Computed values

Q: What does MVS give for Al$_{6}$Si$_{5}$ [R$\bar{3}$c] (+1% [0001] uniaxial strain)?
A: The directionally averaged hole effective mass (harmonic mean) is 0.367 m₀.